Simulation summary

We ran DFT (r2SCAN) on Pt2Ca2Ge [Immm, #71] and found that its magnetic moment per atom is 0.0 μB per atom.
We ran r²SCAN, of the electrons alone, at long wavelengths on TlCl [Fm-3m] and found that its refractive index is 2.012 and its double refraction is 0.000. In the lab, TlCl (cubic, Pm-3m) shows a refractive index of 2.247 (at 589 nm).
We ran DFT (r2SCAN) on Cd2SiO4 [I-42m] and found that its crystal density is 4.91 g/cm3, its E_compound − E_competing phases is 44 meV per atom and its cohesive energy per atom is 4.60 eV/atom.
When Ni2Ta2H3 [P-4m2, #115] is calculated with DFT (r2SCAN), the V/N is 9 Å3/atom.